DFT results

Zn2SiGeP2Sb2 (P1), 3 + 3 superlattice
functional: hybrid DFT (HSE06)
atomic volume: 23 Å³/atom

ordered Y$_2$CSe$_{0.5}$S$_{0.5}$ (R3m), 1 + 1 superlattice
functional: PET-OMat-S+D3(BJ) (machine-learned potential)
atomic volume: 19 Å³/atom

Ba$_2$Mg$_2$BiSbH$_2$ (P2$_1$/m), 2 + 2 superlattice
functional: DFT-PBEsol
atomic volume: 25 Å³/atom

ordered Cr$_2$Al$_{0.5}$Ga$_{0.5}$ (P4/nmm), 2 + 2 superlattice
functional: DFT-PBEsol
atomic volume: 12 Å³/atom